PtTh4Te4 (C2/m); r2SCAN meta-GGA; crystallographic density D_x 8.82 g/cm3; decomposition energy (negative if stable) -4 meV atom⁻¹; atomization energy per atom 5.65 eV/atom; electronic density of states at the Fermi level N(E_F) 0.39 per eV per atom